DFT results

crystal, system, method, remark, electron affinity [eV]
ordered Hf0.5Zr0.5Se2, two-dimensional (2D) nanosheet, HSE06@PBE, -, 4.7
SnSe, two-dimensional (2D) nanosheet, LDA, -, 3.8
InGaS3, "two-dimensional (2D) nanosheet, fixed InGaSe3 cell", PBE, doubtful, 6.4
AuAlSe2, two-dimensional (2D) nanosheet, PBE, doubtful, 4.6
CdSMoO6, two-dimensional (2D) nanosheet, PBEsol, -, 5.5
ordered GaTe0.5Se0.5, two-dimensional (2D) nanosheet, PBEsol+D3(BJ), doubtful, 3.8
GaTe, two-dimensional (2D) nanosheet, HSE06, -, 3.2
ZrSSe, two-dimensional (2D) nanosheet, LAK, -, 5.1
GeSSe, "two-dimensional (2D) nanosheet, fixed SnSSe cell", PBE, doubtful, 6.3
Bi2Te2Se, "two-dimensional (2D) nanosheet, biaxially strained in plane by +1.6%", PBE0@PBE, -, 4.4
ZnSnS2, two-dimensional (2D) nanosheet, r²SCAN, doubtful, 4.2
Ga3As2N, "two-dimensional (2D) nanosheet, fixed Ga3P2N cell", PBE, -, 4.2